Calculated properties

Calculations on the (010) surface of IrB [Pnma] (7.7 Å film) with DFT-r2SCAN (remark: doubtful: it includes the strain energy of another functional's geometry) yield a surface energy of 2.19 J m-2.

Calculations on the (100) surface of SrLa5In6 [Immm] (8.3 Å film) with DFT-r2SCAN yield a surface energy of 0.80 J m-2.

With DFT-PBEsol, we obtain for the (001) orthorhombic MoTiV2O8 surface [Immm] (9.8 Å thick) a surface energy of 0.58 J m-2.

Calculations on the (100) surface of RhAgTe4 [P2/m] (10.2 Å film) with DFT-r2SCAN yield a surface energy of 0.30 J m-2.

Calculations on the (010) monoclinic ordered Cd0.25Zn0.75S0.75Te0.25 surface [Cm] (7.9 Å thick) with DFT-HSE06 yield a surface energy of 0.17 J m-2.

With PET-MAD-S 1.6 (machine-learned potential), we obtain for the (100) monoclinic ordered In0.8Ga0.2P0.4As0.6 surface [C2] (9.3 Å thick) a surface energy of 0.94 J m-2.

Calculations on the (110) tetragonal ordered W0.5Mo0.5Pt2 surface [P4/mmm] (7.8 Å thick) with DFT-HSE06 (remark: doubtful: it includes the strain energy of another functional's geometry) yield a surface energy of 2.65 J m-2.

Calculations on the (100) surface of TiRh2Al [I4/mmm] (8.2 Å film) with PET-MAD-S 1.6 (machine-learned potential) yield a surface energy of 2.11 J m-2.

With PET-OMat-S (machine-learned potential), we obtain for the (001) tetragonal NbVO4 surface [I4_1/a] (7.6 Å thick) (remark: doubtful: the cells may differ in a second way, such as a distortion that only some of them made, so their differences needn't come from the stated change) a surface energy of 0.60 J m-2.

In the lab, CdO (Fm-3m) shows a mean surface energy of 0.5 J/m² (rough surface enthalpy from heat of dissolution of powder, heat of solution calorimetry). With DFT-HSE06, we obtain for a (0001) slab of hexagonal CdO (cadmium oxide) [P6_3/m] (3.7 Å thick) a surface energy of 0.60 J m-2.

With DFT-HSE06, we obtain for the (110) tetragonal CuPdSc2 surface [P4/mmm] (6.9 Å thick) (remark: doubtful: it includes the strain energy of another functional's geometry) a surface energy of 1.29 J m-2.

With DFT-PBEsol, we obtain for the (0001) trigonal CuNi3Co2 surface [P-3m1] (12.1 Å thick) a surface energy of 2.09 J m-2.

With MACE-MPA-0 (machine-learned potential), we obtain for the (010) orthorhombic Al5Ir6Zr surface [Cmmm] (12.5 Å thick) a surface energy of 1.85 J m-2.

With DFT-HSE06, we obtain for the (110) orthorhombic Cu3GeO4 surface [Pmn2_1] (8.3 Å thick) (remark: doubtful: it includes the strain energy of another functional's geometry) a surface energy of 0.56 J m-2.

Calculations on the (010) monoclinic Zn2CdSe3 surface [Cc] (12.3 Å thick) with DFT (LDA) (remark: doubtful: it includes the strain energy of another functional's geometry) yield a surface energy of 0.46 J m-2.

With DFT-PBEsol, we obtain for the (010) monoclinic KRbSe5 surface [Cm] (8.4 Å thick) a surface energy of 0.23 J m-2.